formula; system; functional; remark; result
protolytic equilibrium [HfCl(OH)3(H2O)2] ⇌ [HfCl(OH)4(H2O)]⁻ + H⁺ in aqueous medium; -; ωB97M-V/SMD//B3LYP-D4 with no outer waters and a literature proton hydration energy; "this method missed its lab check; the method's mean absolute error on like measurements is 4.1 log units"; "negative base-10 logarithm of the acid dissociation constant at 25 °C 5.4; standard free energy of reaction (ΔG°_r, 25 °C) 30.8 kJ/mol"
dissociation of [Ni(C2H7O7P2)(H2O)5]⁺ into [Ni(C2H6O7P2)(H2O)4], H2O and H⁺ in water; ligand, in any protonation state: 1-hydroxyethane-1,1-diphosphonate; r2SCAN-D4/SMD//B3LYP-D4 with 12 explicit outer waters; "the same calculation in ωB97M-V/SMD missed its lab check; the method's mean absolute error on like measurements is 2.6 log units"; negative base-10 logarithm of the acid dissociation constant at 25 °C -2.4
the aqueous equilibrium [WO2(C2H3O2)(OH)2(H2O)]⁻ ⇌ [WO2(C2H3O2)(OH)3]²⁻ + H⁺; ligand, in any protonation state: acetate; PBE0-D3(BJ)/SMD//B3LYP-D4 with no outer waters and a literature proton hydration energy; "the same calculation in ωB97M-V/SMD missed its lab check; the method's mean absolute error on like measurements is 4.1 log units"; negative base-10 logarithm of the acid dissociation constant at 25 °C 13.0
the aqueous equilibrium HP2O7³⁻ ⇌ P2O7⁴⁻ + H⁺; ligand, in any protonation state: pyrophosphate; ωB97M-V/SMD//B3LYP-D4 with no outer waters and a literature proton hydration energy; "this method missed its lab check; the method's mean absolute error on like measurements is 3.0 log units"; "negative base-10 logarithm of the acid dissociation constant at 25 °C 13.8; standard free energy of reaction (ΔG°_r, 25 °C) 78.6 kJ/mol"